First-principles data

AuCuSn2 in C2/m, -2% axial strain in the [001] direction by DFT-PBE (remark: doubtful) => total energy per atom referenced to zero strain 3.536 meV/atom
Sb2SeTe2, isolated sheet, -0.5% in-plane biaxial strain by PET-OMat-S (machine-learned potential) => total energy per atom referenced to zero strain 0.338 meV/atom, average in-plane stress σ2D (+ tensile, − compressive) -0.342 N/m
Fe3Co in Cmmm, -0.8% axial strain in the [100] direction by MEAM (force field) => total energy per atom referenced to zero strain 0.277 meV/atom, tension-positive uniaxial stress -0.936 GPa
SiGe in Amm2, biaxially strained by +1.2% in the (100) plane by PET-MAD-S 1.6 (machine-learned potential) => total energy per atom referenced to zero strain 3.332 meV/atom, average in-plane stress (tensile positive) 1.990 GPa